According to r2SCAN+rVV10, tin sesquioxide (R-3) has a crystal density of 5.64 g cm⁻³, an energy relative to competing phases of 85 meV per atom and an atomization energy per atom of 4.77 eV atom⁻¹.
At the DFT (r2SCAN) level, CsC8 (Cmmm) shows a crystal density of 2.99 g cm⁻³, an energy relative to competing phases of 11 meV per atom, an atomization energy per atom of 6.91 eV atom⁻¹ and a density of states at the Fermi level of 0.25 per eV per atom.
At the DFT (r2SCAN) level, HfSi2N4 (R-3m) shows a crystal density of 6.17 g cm⁻³, an energy relative to competing phases of 221 meV per atom and an atomization energy per atom of 6.24 eV atom⁻¹.
At the r2SCAN+rVV10 level, the Rb-Au-In compound Rb3AuIn8 (I-4m2) shows a crystal density of 5.87 g cm⁻³, an energy relative to competing phases of 17 meV per atom, an atomization energy per atom of 2.54 eV atom⁻¹ and a density of states at the Fermi level of 0.23 per eV per atom.